DFT results

Within r²SCAN+rVV10, Al3Sc(111) on WSi-ended W5Si3(110) (W5Si3 structure) is found to have an interface separation energy of 3.57 J/m2, a work of adhesion (capped at twice the metal surface energy) of 3.00 J/m2, a contact angle of 0 ° and an interfacial distance of 1.98 Å.